{"compound": "rhenium ditelluride", "space_group": "No. 187", "method": "rev-vdW-DF2", "remark": "doubtful: two programs disagree under rev-vdW-DF2", "heat of formation [eV per atom]": 0.2}
{"compound": "Al₆Si₅", "space_group": "No. 167", "system": "uniaxially strained by +2% along [0001]", "method": "LDA", "average electron effective mass [m0]": 0.23}
{"compound": "PtNi3", "space_group": "I4/mmm", "method": "PBEsol", "volume [Å³/atom]": 12}
{"compound": "CrRuFeAl", "space_group": "F-43m", "method": "LAK", "calculated band gap [eV]": 0.0}
{"compound": "F₂FeS₆", "space_group": "No. 2", "system": "ferromagnetic (100) planes stacked antiferromagnetically", "method": "rev-vdW-DF2", "magnetic moment per atom [μB/atom]": 0.0}
{"compound": "HfSi₄V₂W", "space_group": "No. 25", "method": "PBEsol", "remark": "without LO-TO splitting", "highest Γ-point phonon frequency [cm^-1]": 427}
{"compound": "Ge₂N₄Si", "space_group": "No. 122", "system": "uniaxially strained by -1% along [001]", "method": "HSE06", "volume [Å³/atom]": 11}
{"compound": "Sc4SiSe2S", "space_group": "Fmmm", "method": "r2SCAN", "density of electronic states g(E) within roughly 0.4 eV on either side of the Fermi level [states/eV per atom]": 0.381}
{"compound": "Ag₄Ba₂CuGe₃", "space_group": "No. 115", "method": "mBEEF", "calculated band gap [eV]": 0.0}
{"compound": "BrI₃Mg₄S₂", "space_group": "No. 8", "system": "in the unit cell of Mg₄Se₂I₃Br", "method": "HSE06+D3(BJ)", "calculated band gap [eV]": 3.5}
{"compound": "C₁₂H₁₀I₂ZnN₂O₄", "space_group": "No. 2", "method": "r2SCAN+D3(BJ)", "volume [Å³/atom]": 12}
{"compound": "CF₂Sc₂", "space_group": "No. 166", "system": "sheared by +2.25% between the [112̄0] and [0001] axes", "method": "SevenNet-0+D3(BJ) (machine-learned potential)", "strain-induced change in total energy [meV/atom]": 1.024, "shear stress τ [GPa]": 1.091}
{"compound": "MgPb₂Sc₂", "space_group": "No. 127", "method": "SevenNet-l3i5 (machine-learned potential)", "remark": "without LO-TO splitting", "highest Γ-point phonon frequency [cm^-1]": 218}
{"compound": "Al₃BN₅Sc", "space_group": "No. 160", "method": "PBEsol", "volume [Å³/atom]": 10}
{"compound": "OsTlBr6", "space_group": "R-3m", "method": "GW (G₀W₀@r2SCAN)", "calculated band gap [eV]": 1.5}
{"compound": "Al₂B₃N₅", "space_group": "No. 119", "method": "PBEsol", "volume [Å³/atom]": 8}
{"compound": "Al₄CoFeIr₄Ni₂Zr₄", "space_group": "No. 121", "system": "+4.5% (001) biaxial strain", "method": "PBEsol", "calculated band gap [eV]": 0.0}
{"compound": "GaIn₃Mg₂O₈", "space_group": "No. 166", "method": "HSE06", "calculated Eg^dir [eV]": 3.617}
{"compound": "C10H22", "space_group": "P-1", "method": "CAM-B3LYP", "calculated Eg^dir [eV]": 11.37}
{"compound": "iron(II) diphosphate", "space_group": "No. 12", "system": "uniaxially strained by +1% along [010]", "method": "PBEsol+U+SOC", "maximum local spin moment [Bohr magnetons]": 3.838, "maximum absolute local orbital moment [Bohr magnetons]": 0.037}
{"compound": "Al₂CoCu₆Ru₃", "space_group": "No. 8", "system": "uniaxially strained by +3% along [010]", "method": "PBEsol", "a-axis length [angstrom]": 13.44, "unit cell dimension b [angstrom]": 4.086, "c lattice constant [angstrom]": 5.978, "mass per unit volume [g/cm3]": 8.985, "mean nearest-neighbour (NN) spacing [angstrom]": 2.457, "min. Cu–1NN distance [angstrom]": 2.410}
{"compound": "CoGdPb₅", "space_group": "No. 123", "system": "+1% (001) biaxial strain", "method": "r2SCAN", "magnetic moment per atom [μB/atom]": 1.2}
{"compound": "Ga₆InN₇", "space_group": "No. 160", "method": "MACE-MPA-0 (machine-learned potential)", "volume [Å³/atom]": 12}
{"compound": "AsBaK", "space_group": "No. 189", "method": "HSE06", "calculated band gap [eV]": 1.2}